Calculated properties

According to r2SCAN, a Hg atom occupying a Si lattice site (HgSi) in zinc-blende Si0.5Ge0.5 (ordered alloy, total magnetic moment 2 μB for q = 0 and 1 μB for q = -1) (remark: the spin is unsure) has a mass-weighted displacement ΔQ between the charge states (0/-1) of 1.19 amu^½ Å and a largest displacement of an atom between the charge states (0/-1) of 0.05 Å. According to r2SCAN, Ag in an interstitial position (Ag_i) in beta-trisilicon tetranitride (total spin moment of 0 μB in the -1 charge state and 1 μB in the -2 charge state) (remark: one charge is never the lowest (negative U)) has a mass-weighted displacement ΔQ between the charge states (-1/-2) of 4.89 amu^½ Å and a largest displacement of an atom between the charge states (-1/-2) of 0.61 Å. At the HSE06 level, V_O defect in the interface region of a-Al2O3 on a-InGa3Zn2O8 (at a depth of 1.9 Å in amorphous Al2O3 from interface 1, with 2 Al and 1 Ga nearest neighbors) (remark: one site in one model; one charge is only metastable; a nearby site is lower; a lower state of another sort isn't counted; a lower structure may be missing; this method missed its lab check; includes rebonding) shows a mass-weighted displacement ΔQ between the charge states (+2/0) of 13.5 amu^½ Å. At the HISS level, an Au–Al defect pair (AuSi–AlSi) in elemental silicon (total spin moment of 1 μB in the +1 charge state and 2 μB in the 0 charge state) (remark: the spin is unsure) shows a mass-weighted displacement ΔQ between the charge states (+1/0) of 1.90 amu^½ Å and a largest displacement of an atom between the charge states (+1/0) of 0.10 Å.